Computed values

silicon triboride (P2/m) was studied in HSE06, on the structure from r²SCAN, where its electronic permittivity in HSE06 equals 9.68.
CsAg (Pm-3m) was studied in r²SCAN, where its volume equals 43.6 Å³ per atom.
EuRuGa<sub>2</sub> (Cmcm) was studied in r²SCAN, where its energy of formation equals -0.45 eV per atom.
BaCrS<sub>2</sub> (P4/nmm) was studied in r²SCAN+rVV10, where its largest atomic moment equals 3.28 μB, its magnetisation equals 0.00 T, its size of the spin polarisation at Fermi level equals 0.0 % and its lead of parallel spins over the best other order equals -4 meV per magnetic atom.
Pb3V2O8 (R-3m) was studied in r²SCAN+U, where its net moment equals 0.00 μB per atom.
Within r²SCAN, SrNi<sub>3</sub>Cu<sub>2</sub>Sb<sub>3</sub> (Cmcm) is found to have a net moment of 0.00 μB per atom.
NaLiIn (I-4) was studied in r²SCAN, where its net moment equals 0.00 μB per atom.
PaN<sub>2</sub> (Fddd) was studied in GGA-PBEsol, where its bulk modulus equals 226 GPa, its shear modulus equals 98 GPa and its Young's modulus equals 257 GPa.
Within r²SCAN+rVV10, cubic cesium tin iodide (Pm-3m) is found to have a density of 4.51 g/cm³, an energy above competing phases of 27 meV/atom and a cohesive energy of 2.76 eV/atom.
Within HSE, KLiNiP2 (Cmcm) is found to have a theoretical band gap of 1.22 eV.
Within HSE, CsSn<sub>2</sub>I<sub>5</sub> (I4/mcm) is found to have a theoretical band gap of 2.06 eV.
RbAuCl2 (C2/m) was studied in HSE, where its theoretical band gap equals 4.34 eV.
Na<sub>3</sub>TlInGa (Imm2) was studied in r²SCAN, where its volume equals 23.5 Å³ per atom.
Pt<sub>4</sub>Sb<sub>2</sub>Te<sub>2</sub>Cl (P2/m) was studied in r²SCAN, where its density equals 8.93 g/cm³, its energy above competing phases equals 52 meV/atom, its cohesive energy equals 4.18 eV/atom and its states at Fermi level equals 0.34 per eV per atom.
Within GGA-PBEsol, UAsN (P4/nmm) is found to have a density of 10.45 g/cm³ and a states at Fermi level of 1.34 per eV per atom.
half-Heusler niobium iron antimonide was studied in GGA-PBE, where its net moment equals 0.00 μB per atom.
Within r²SCAN, LiAl(SO4)2 (C2) is found to have a volume of 13.6 Å³ per atom.
Within r²SCAN+rVV10, niobium dioxide chloride (P2<sub>1</sub>/m) is found to have an energy of formation of -2.52 eV per atom.
BaAgF<sub>4</sub> (Cmc2<sub>1</sub>) was studied in HSE, where its theoretical least direct gap equals 2.87 eV.
Within PBE0, NaLuHgF<sub>6</sub> (P-3) is found to have a theoretical least direct gap of 6.21 eV, a theoretical band gap with spin-orbit coupling of 5.99 eV, a density of 7.72 g/cm³ and an energy above competing phases of 4 meV/atom.
Ba<sub>4</sub>Fe<sub>3</sub>CrO<sub>8</sub> (P-4) was studied in r²SCAN, where its largest atomic moment equals 3.19 μB, its magnetisation equals 0.00 T and its lead of parallel spins over the best other order equals -99 meV per magnetic atom.
Within r²SCAN, Mn4Sb3As (P63/mmc) is found to have a largest atomic moment of 3.91 μB, a magnetisation of 1.05 T, a size of the spin polarisation at Fermi level of 8 % and a lead of parallel spins over the best other order of 118 meV per magnetic atom.
Within r²SCAN, double perovskite Sr<sub>2</sub>YIrO<sub>6</sub> (P2<sub>1</sub>/c) is found to have a largest atomic moment of 0.86 μB, a magnetisation of 0.17 T, a size of the spin polarisation at Fermi level of 100 % and a lead of parallel spins over the best other order of 12 meV per magnetic atom.
In experiments on Rh2S3 (Pbcn), the density is 6.4 g/cm³ (298 K) and the cohesive energy is 4.61 eV per atom. Within r²SCAN+rVV10, Rh2S3 (Pbcn) is found to have a density of 6.43 g/cm³ and a cohesive energy of 4.82 eV/atom.